1. Ni$_{2}$TeS$_{2}$ in P-1, No. 2: r²SCAN+rVV10 V/N 18.1 Å³ per atom
2. Ti$_{2}$CN$_{4}$ in P1, No. 1: r²SCAN+rVV10 ρ$_{calc}$ 3.14 g/cc, decomposition energy ΔE$_{d}$ (compound minus competing phases) 84 meV per atom, cohesive energy E$_{c}$ 6.36 eV atom⁻¹, density of states at the Fermi energy 0.15 per eV per atom
3. NaCuVF$_{7}$ in C2/c, No. 15: r²SCAN+U magnetic moment per atom 0.00 μ_B/atom
4. RaSnWO6 in P21/m: r2SCAN V/N 15.5 Å³ per atom